Computed values

At the DFT-PBEsol level, monoclinic SnGe₄Se₅ (Cm) shows a mean distance from the Se site to its 6 nearest neighbours of 2.844 Å.